Task: estimate the r²SCAN result for RbC9 (C2/m).
Answer: ΔH$_f$ -0.05 eV per atom